{"formula": "Bi2S", "sg": "P-3m1", "case": "compare: mixture", "xc": "BEEF-vdW against the same mixture", "remark": "relaxed again to a c axis 7% longer than its try's", "BEEF-vdW energy relative to the mixture of competing phases [meV atom⁻¹]": 40}
{"formula": "OsPt2", "sg": "Immm", "xc": "r²SCAN", "V/N [Å3/atom]": 15}